First-principles data

PBEsol predicts that a single Mn adatom at a close-packed step on vicinal Al(100) (remark: the same calculation in r2SCAN+rVV10 missed its lab check on barriers; the adatom is metastable, as it's lower once it enters or rearranges the surface) has a hopping barrier on the upper terrace of 0.939 eV, a hopping barrier along the step's foot of 0.445 eV, a barrier for descending the step by a hop, from its upper edge of 1.287 eV, a Ehrlich-Schwoebel barrier by a hop (descent saddle less terrace saddle) of 0.276 eV, a barrier for descending the step by exchange, from its upper edge of 0.108 eV and a Ehrlich-Schwoebel barrier by exchange (descent saddle less terrace saddle) of -0.903 eV.
RPBE predicts that a single Cr adatom at a close-packed step on vicinal Ni(100) (remark: the same calculation in r2SCAN+rVV10 missed its lab check on barriers) has a hopping barrier on the upper terrace of 0.432 eV, a hopping barrier along the step's foot of 0.264 eV, a barrier for descending the step by a hop, from its upper edge of 0.715 eV, a Ehrlich-Schwoebel barrier by a hop (descent saddle less terrace saddle) of 0.328 eV, a barrier for descending the step by exchange, from its upper edge of 0.723 eV and a Ehrlich-Schwoebel barrier by exchange (descent saddle less terrace saddle) of 0.336 eV.